{"formula": "orthorhombic GaAl3P2Sb2", "sg": "Amm2", "case": "under uniaxial strain of -3% in the [001] direction, other dimensions fixed", "xc": "optB88-vdW", "harmonic average of the effective mass of holes over crystal directions [mₑ]": 0.212}